Computed values

In substituting for Hf near the a-HfO2/a-InGaZn4O7 interface, d = 6.0 Å from interface 2 into a-HfO2, local coordination 6 × O; TASK (remark: one site in one model; a metastable level in HSE06; the same calculation in HSE06 missed its lab check); transition level above valence band of amorphous InGaZn4O7 (0/-1): 0.24 eV
N substituting for O near the a-Al2O3/a-InGaZn4O7 interface, mixed Al/Zn coordination (2 Al, 2 Zn), 0.0 Å inside a-Al2O3 from interface 1; TASK (remark: one site in one model; the glass itself may hold the carrier; includes a wider rearrangement of the stack; not converged with the cell's size; the same calculation in HSE06 missed its lab check); transition level above valence band of amorphous InGaZn4O7 (+2/+1): 0.61 eV